When Cu3AgZn2Si2Se8 (C2) is calculated with HSE06 hybrid DFT, the computed electronic band gap is 1.52 eV.
We ran HSE06+D3(BJ) on C20H12N4NiS8 (P-1) (pressure: 4 GPa) and found that its computed electronic band gap is 0.00 eV.
We ran r2SCAN meta-GGA on Ba4Hf3S10 (I4/mmm) and found that its computed electronic band gap is 1.00 eV.
We ran r2SCAN meta-GGA on Sc2BiS (R-3m) and found that its computed electronic band gap is 0.00 eV.
When Cs2CuAuCl2Br4 (I4/mmm) is calculated with PBE0, the computed electronic band gap is 1.92 eV.
We ran TM on Sn2Ta2O7 (C2/m) (+2% equibiaxial strain in (001)) and found that its computed electronic band gap is 1.83 eV.
In the lab, unstrained HfSiO4 (amorphous) shows a band gap of 6.0 eV. We ran HSE06 hybrid DFT on hafnium(IV) silicate (Cmmm) (-2.4% equibiaxial strain in (010)) and found that its computed electronic band gap is 3.67 eV.
When Si2H7NS (Cc) (+1.5% equibiaxial strain in (001)) is calculated with DD-r²SCANH, the computed electronic band gap is 5.26 eV.
We ran SCAN+rVV10 on Al6GaP4As3 (R3m) (+0.8% equibiaxial strain in (0001)) and found that its computed electronic band gap is 1.39 eV.
When Mo7RhNi2 (P3m1) (at the lattice parameters of Ru7RhNi2) is calculated with r2SCAN meta-GGA, the computed electronic band gap is 0.00 eV.
When Mg2Pb5S5Se2 (Cm) is calculated with WC, the computed electronic band gap is 0.49 eV.
When Pd2AuTe6 (P-31c) is calculated with HSE06 hybrid DFT, the computed electronic band gap is 0.00 eV.
As measured, unstrained TaSe2 (phase not stated) has a band gap of 0 eV (a metal, no gap). When 6R-tantalum(IV) selenide (+1% equibiaxial strain in (0001)) is calculated with BEEF-vdW, the computed electronic band gap is 0.00 eV.
When Ba3FeSb2O6 (P-3m1) is calculated with WC, the computed electronic band gap is 0.00 eV.
We ran r²SCAN+D3(BJ) on Si20H46N2O2Zn2 (P-1) and found that its computed electronic band gap is 3.37 eV.
When La4PSe3 (I4/mmm) (+2.25% equibiaxial strain in (001)) is calculated with optPBE-vdW, the computed electronic band gap is 0.00 eV.
We ran r²SCAN+rVV10 on Ni2Pd2Au3In2 (P1) (P1 atomic arrangement) and found that its computed electronic band gap is 0.00 eV.
When PbZrN2 (R-3m) (on the lattice of CaZrN2) is calculated with HSE06 hybrid DFT, the computed electronic band gap is 0.64 eV.
We ran GGA-PBEsol on Nb3Ni2Si3Ge (Cm) and found that its computed electronic band gap is 0.00 eV.
When CeNi (Cmcm) is measured, the band gap is 0 eV (a metal, no gap). When CeNi (Cmcm) is calculated with optB86b-vdW, the computed electronic band gap is 0.00 eV.
When Cs2Na3Br5 (C2/m) (at the lattice parameters of Rb2Na3Br5) is calculated with r2SCAN meta-GGA, the computed electronic band gap is 4.86 eV.
When HgZn2Te3 (Cm) (Cm atomic arrangement) is calculated with DFT-LDA (remark: doubtful: the gap is so narrow that the bands may be crossed or inverted), the computed electronic band gap is 0.14 eV.
When Sn2Te3 (R-3m) (+1.5% equibiaxial strain in (0001)) is calculated with rVV10, the computed electronic band gap is 0.00 eV.
We ran DD-PBE0 on CBrN (P4/nmm) (pressure: 0.5 GPa) and found that its computed electronic band gap is 8.45 eV.